First-principles data

* a-InGaZnO4 (cooling rate 3 K/ps), O atom (bonded to 1 In and 2 Ga; 3.20 Å from the defect) at an O vacancy (charge 0; the missing O was bonded to 2 Ga and 2 Zn; nearest metals Ga at 1.5 Å, Zn at 1.8 Å, Zn at 1.9 Å, Ga at 2.4 Å and Zn at 3.5 Å): HSE06 on r2SCAN geometries (remark: such values missed their lab check; a learned potential made the glass) electric quadrupole coupling constant C_Q of the O-17 nucleus 5.05 MHz